Computed values

crystal & symmetry & system & functional & remark & result \\
\hline
hexagonal Pd2Si (palladium silicide) & #189 & Fe2P-type structure, in shear on (01-10) along [0001], other stresses relaxed & r²SCAN & past the first instability in r2SCAN & stiffness of the softest long-wavelength acoustic mode at a shear strain of 10.5% -39.3 GPa; stiffness of the softest long-wavelength acoustic mode at a shear strain of 15.8% -136.2 GPa \\
ZrN & Fm-3m & under a constant hydrostatic tension of 2 GPa, in tension along [100], other stresses relaxed, stress and strain counted from the hydrostatic state & r²SCAN & - & minimum eigenvalue of the acoustic tensor at 5% tensile strain 107.8 GPa; minimum eigenvalue of the acoustic tensor at 7.5% tensile strain 93.9 GPa \\